Relaxed structures from a DFT study of Si on N's site next to Ti on Si's site in Si3N4 (P63/m); on the N site with 3 Si at a mean 1.74 Å

They can include metastable forms, forms that only their symmetry keeps from distorting, and reference structures, such as a clean host or a free molecule. Many lattices were held, and may come from another functional. Learned potentials proposed many of the starting structures, and made any amorphous part.

A supercell with the defect (95 N, 72 Si and 1 Ti atoms, charge +3, net moment 2 μB), relaxed in HSE06:
168
Lattice="0 -13.173 0 11.4082 -6.5865 0 -3.8027 6.5865 11.6245" pbc="T T T"
N 8.644 -15.36 0.726
Si 5.405 -14.701 0.728
Si 2.513 -14.3 0.727
Si 10.015 -14.304 0.724
N 5.164 -12.984 0.729
N 1.303 -11.325 0.729
N 9.053 -10.903 0.725
Si 7.223 -10.554 0.728
Si -0.205 -10.426 0.728
Si 9.2 -9.031 0.728
N 7.542 -8.859 0.73
N 4.828 -8.767 0.728
N 0.002 -8.743 0.724
Si 1.61 -8.08 0.723
Si 6.216 -7.734 0.729
Ti 10.905 -6.627 0.729
N 1.411 -6.365 0.723
N 5.165 -4.643 0.727
Si 3.597 -3.925 0.725
N 3.82 -2.215 0.726
N 0.983 -2.019 0.728
N 10.439 -17.677 2.145
N 10.084 -8.495 2.118
Si 8.942 -5.413 2.143
Si 7.81 -15.83 2.177
N 6.235 -15.132 2.183
N 2.414 -13.374 2.189
N 9.956 -13.337 2.159
Si 5.136 -12.057 2.199
Si 2.221 -11.652 2.204
Si 9.853 -11.626 2.224
N 6.577 -11.079 2.2
N 3.794 -10.971 2.172
Si 4.011 -9.255 2.184
N 2.42 -8.564 2.171
N 6.252 -6.793 2.172
Si 1.401 -5.435 2.182
Si 6.001 -5.072 2.18
N 0.023 -4.365 2.161
N 2.771 -4.384 2.177
N 7.589 -4.378 2.157
Si 0.289 -2.672 2.213
N 8.627 -15.355 3.623
Si 5.399 -14.7 3.649
Si 10.013 -14.318 3.628
N 1.377 -11.207 3.64
N 8.996 -11.167 3.632
Si -0.202 -10.509 3.645
Si 7.386 -10.513 3.647
N -0.019 -8.787 3.592
N 4.829 -8.761 3.626
N 7.612 -8.799 3.592
Si 1.583 -8.11 3.628
Si 9.184 -8.092 3.623
Si 6.233 -7.745 3.634
N 1.394 -6.382 3.624
N 9.007 -6.377 3.595
N 5.171 -4.632 3.626
Si 3.593 -3.913 3.638
N 3.811 -2.203 3.635
N 1.033 -2.146 3.648
N 5.18 -12.981 3.652
Si 2.456 -1.144 3.658
Si 5.174 -12.024 5.104
Si 2.218 -11.649 5.104
N 3.805 -10.971 5.089
N 6.588 -11.011 5.09
Si 4.013 -9.256 5.086
N 2.422 -8.558 5.074
N -1.415 -6.782 5.072
N 6.21 -6.798 5.081
Si 1.38 -5.431 5.085
Si 8.98 -5.431 5.075
Si -1.585 -5.056 5.097
Si 6.015 -5.072 5.08
N 0.003 -4.38 5.073
N 2.781 -4.411 5.082
N 7.604 -4.392 5.067
Si 0.211 -2.664 5.099
Si 7.816 -2.676 5.085
N -1.376 -1.956 5.064
N 6.234 -1.971 5.098
N 2.408 -0.199 5.1
N -1.02 2.167 5.077
N 8.625 -15.344 6.533
N 1.372 -11.206 6.548
N 8.981 -11.194 6.539
Si -0.212 -10.5 6.538
Si 7.392 -10.5 6.544
N -0.002 -8.783 6.523
N 4.822 -8.761 6.539
N 7.603 -8.785 6.539
Si 1.591 -8.107 6.532
Si 9.193 -8.105 6.533
Si -1.378 -7.738 6.527
Si 6.223 -7.742 6.539
N 1.401 -6.382 6.531
N 9.008 -6.381 6.527
N 5.18 -4.617 6.53
Si 3.592 -3.916 6.535
N 1.016 -2.163 6.546
N 5.209 -12.97 6.559
N 3.805 -2.201 6.555
Si 5.394 -1.52 6.552
Si 2.429 -1.154 6.551
Si 5.176 -12.018 8.007
N 3.801 -10.978 8.012
N 6.585 -11.005 8.003
Si 4.013 -9.262 7.989
N 2.431 -8.557 7.986
N -1.4 -6.784 7.978
N 6.194 -6.786 7.996
Si 1.373 -5.436 7.983
Si -1.583 -5.06 7.982
Si 6.021 -5.06 7.974
N 0.003 -4.382 7.995
N 2.787 -4.424 7.991
N 7.609 -4.382 7.997
Si 0.209 -2.666 7.996
Si 7.818 -2.666 7.98
N -1.383 -1.97 7.992
N 6.233 -1.958 8.02
N 2.411 -0.209 8.006
Si -2.422 1.155 7.981
Si 2.21 1.515 7.998
N -1.023 2.175 7.99
Si 7.403 -10.509 9.436
N 0.008 -8.789 9.442
Si 1.596 -8.113 9.433
Si -1.347 -7.73 9.421
Si 6.21 -7.732 9.443
N 1.376 -6.395 9.432
N -2.425 -4.619 9.443
N 5.195 -4.583 9.44
Si 3.585 -3.927 9.432
Si -2.221 -1.523 9.442
N -2.408 0.205 9.444
Si -0.21 2.674 9.436
N -2.768 4.439 9.431
N 4.824 -8.768 9.452
N 7.587 -8.786 9.48
N 1.026 -2.172 9.454
N 3.811 -2.213 9.493
Si 5.383 -1.506 9.459
Si 2.432 -1.158 9.451
N 5.205 0.21 9.487
N 1.367 1.955 9.453
Si 6.051 -5.04 10.849
Si 5.139 -11.999 10.938
N 6.636 -11.089 10.935
N 3.786 -10.964 10.921
Si 4.007 -9.243 10.898
N 2.432 -8.545 10.897
N -1.389 -6.787 10.89
N 6.154 -6.751 10.912
Si 1.334 -5.47 10.885
Si -1.582 -5.065 10.879
N 2.775 -4.493 10.88
N -0.009 -4.383 10.911
N 7.629 -4.365 10.912
Si 0.208 -2.668 10.896
N -1.383 -1.976 10.9
N 2.451 -0.206 10.912
Si -2.401 1.152 10.888
Si 2.198 1.515 10.899
N -1.032 2.202 10.897
Si -3.514 3.914 10.867
N 6.282 -1.908 10.964
